Calculated properties

r²SCAN run on tetragonal BaEu4Y (P4/mmm), on the lattice of BaEu4Ca finished: computed E_gap = 0.0 eV
HSE06+BSE run on tetragonal Cs2WO4 (I-42m) finished: Eb (lowest direct exciton) = 2.652 eV, first bright exciton energy EX = 3.243 eV, index of refraction at 589 nm (excitons included) = 1.573
r²SCAN+D4 run on Ga2SiS (I-42d) (remark: doubtful) finished: effective mass of electrons = 0.45 mₑ
WC run on Ni2In2Sb (P-3m1), on the lattice of Au2In2Sb finished: computed E_gap = 0.0 eV
HSE06 run on Mg2Pd3In (R-3m) finished: V/N = 18 A^3/atom
PBEsol+D3 run on monoclinic CaClI (C2/m) (remark: doubtful) finished: effective mass of electrons = 1.23 mₑ
rVV10 run on Th3Se3H3IBr2 (Cm) finished: formation enthalpy = -1.5 eV atom⁻¹
SevenNet-0 (machine-learned potential) run on orthorhombic ZnSiO3 (Ibam) finished: formation enthalpy = -2.3 eV atom⁻¹; vs experiment: ZnSiO3 (phase not stated): formation enthalpy -1262 kJ/mol, or -2.616 eV/atom
MACE-MPA-0 (machine-learned potential) run on tetragonal NbMo2Cu (P4/mmm) finished: C11 = 235.2 GPa, C12 = 247.3 GPa, C13 = 195.3 GPa, C33 = 212.2 GPa, C44 = 55.40 GPa
HSE12 run on hexagonal PbSe (P6_3/mmc) finished: computed direct gap Eg,dir = 0.157 eV; vs experiment: PbSe (rocksalt, Fm-3m): smallest direct gap 0.29 eV (300 K)
WC run on tetragonal NaCu2PSe4 (I-42m) finished: formation enthalpy = -0.3 eV atom⁻¹
r²SCAN run on ZnGa2SeSTe2 (P1), -2% biaxial strain in the (100) plane finished: total (electronic + ionic) dielectric constant = 11
r²SCAN run on tetragonal AgNi7 (P4/mmm), on the lattice of AgCu7 finished: avg. NN distance rNN = 2.495 angstrom, ⟨d⟩ from the Ni site to its 12 NNs = 2.565 angstrom
BEEF-vdW run on tetragonal CoCuAl (I4mm), -3.6% uniaxial strain along [110], other dimensions held finished: computed E_gap = 0.0 eV
HSE06 run on hexagonal Sc3CuIn3Si2 (P-62m) finished: D(E) averaged from about 0.2 eV below to about 0.2 eV above EF = 0.418 states/eV per atom
LDA run on CuAl2-type CuIn2 finished: D(E) averaged from about 0.2 eV below to about 0.2 eV above EF = 0.381 states/eV per atom